Computed values

tin telluride (SnTe) (space group Pnma), ultrathin sheet, 2 monolayers
functional: r²SCAN+rVV10
⟨d_NN⟩: 2.950 Å
thickness t measured between outermost atomic centres: 9.512 Å
mean interlayer spacing ⟨d⟩: 6.371 Å